| formula | space group | theory | result |
|---|---|---|---|
| tetragonal HfRhIr$_2$ | P4/mmm, tetragonal | DFT (r2SCAN) | absorptive part ε$_2$ of the interband dielectric function averaged from 800 to 2500 nm 36 |
| triclinic MoSe$_4$Cl | P-1, triclinic | r2SCAN+rVV10 | splitting of the top two valence bands 0.28 eV |
| CaMgCrO4F | C2/c | r2SCAN+U | absolute value of eQV_zz/h at the magnesium nucleus 6.42 MHz; highest Mg NQR frequency 1.91 MHz; chromium electric field gradient (V$_{zz}$) -7.52 ×10²¹ V/m²; η of the EFG at Cr 0.21; absolute value of eQV_zz/h at the chromium nucleus 27.3 MHz; highest Cr NQR frequency 13.7 MHz |
| LaNiRuP2 | I-4m2 | DFT (r2SCAN) | bulk modulus 118 GPa |
| monoclinic MnGe$_2$Br$_6$ | C2/m, monoclinic | r2SCAN+U+rVV10 | closest Mn–Br contact distance 2.68 Å; closest Ge–Br contact distance 2.76 Å |
| tetragonal C$_{12}$H$_{12}$BBrCdN$_8$ | P4/n, tetragonal | r2SCAN+rVV10 | V/N 10.6 Å3/atom |
| Sc8CS4 | R-3m | DFT (r2SCAN) | imaginary part of the interband dielectric function at 0.5 eV 44; imaginary part of the interband dielectric function at 0.75 eV 36; imaginary part of the interband dielectric function at 1 eV 28; imaginary part of the interband dielectric function at 1.25 eV 21; imaginary part of the interband dielectric function at 1.5 eV 19; imaginary part of the interband dielectric function at 2 eV 12 |
| tetragonal Rb$_2$IrBr$_4$F$_2$ | I4/mmm, tetragonal | r2SCAN+rVV10 | net magnetization 0.11 Bohr magnetons per atom |
| trigonal Ta$_2$MoSe$_4$S$_2$ | P3m1, trigonal | r2SCAN+rVV10 | formation energy from the elements -0.90 eV atom⁻¹ |
| monoclinic CuSbF$_5$ | C2/c, monoclinic | r2SCAN+U+rVV10 | V/N 14.1 Å3/atom |
| monoclinic La$_8$Ni$_2$Rh | C2/m, monoclinic | DFT (r2SCAN) | ρλ product along the least favorable axis 34.4 ×10⁻¹⁶ Ω m²; transport spin polarisation 3 % |
| triclinic C$_{22}$H$_{30}$MgN$_4$O$_{12}$ | P-1, triclinic | r2SCAN+rVV10 | magnesium electric field gradient (V$_{zz}$) 0.74 ×10²¹ V/m²; η of the EFG at Mg 0.52; absolute value of eQV_zz/h at the magnesium nucleus 3.55 MHz; highest Mg NQR frequency 1.02 MHz |